FeCoB₂ [P2₁/m], +3% uniaxial strain along [100], other dimensions held
functional: DFT-LDA
density of states N(E) averaged over approximately E_F ± 0.2 eV: 0.641 states/eV per atom
spin polarisation in the vicinity of the Fermi level: -66.64 %
maximum local spin moment: 1.284 μ_B